First-principles data

| compound | symmetry | case | theory | remark | change in defect formation energy at -1% strain under uniaxial stress along [110] for charge state 0, most favorable orientation [meV] |
|---|---|---|---|---|---|
| zinc-blende Si₀.₅Ge₀.₅ | No. 216 | Au substitutional on Si (Au_Si), ordered alloy, ground-state structure in each charge state | HSE | the spin is unsure; it may have changed its form; not checked against measurements | -81 |